Calculated properties

With r²SCAN, we obtain for an extra Rh atom in amorphous Al2SiO5 (charge 0, mean over cells' lowest sites) (remark: this method missed its lab check; a learned potential made the glass) a separation of the rhodium atom from its closest neighbor of 2.10 Å. With r²SCAN, we obtain for interstitial Rh in amorphous Si4O5N2 (charge +3, mean over cells' lowest sites) (remark: this method missed its lab check; a learned potential made the glass) a separation of the rhodium atom from its closest neighbor of 1.92 Å.